Crystal & Symmetry & Case & Theory & Remark & Result \\
\hline
La$_{0.75}$In$_{1.25}$O$_{3}$ & Ia$\bar{3}$ & random alloy & r2SCAN & - & enthalpy of formation -2.46 eV atom⁻¹ \\
Ba$_{2}$Ir$_{0.267}$Sn$_{0.733}$O$_{4}$ & I4/mmm & random alloy & r2SCAN & - & enthalpy of formation -2.48 eV atom⁻¹ \\
Hf$_{3}$SiN & Cmcm & (130) face, terminated by Si over Hf & r2SCAN & - & outward shift δz of outer Si atoms with respect to mid-slab 0.13 Å \\
MgZn3Se4 & I-42m & interstitial Zn & r2SCAN with HSE06 band edges & further charges may be stable & E$_{ZPL}$ (hole capture, initial charge +1) 2.15 eV; relaxation energy E$_{rel}$ (hole capture, initial charge +1) 0.54 eV; average phonon energy for hole capture in charge state +1 24 meV; Huang–Rhys factor (lower bound) for hole capture in the +1 charge state 22.6; classical activation barrier to radiationless hole capture at a centre of charge +1 1.19 eV; emission peak energy for radiative hole capture in charge state +1 1.61 eV \\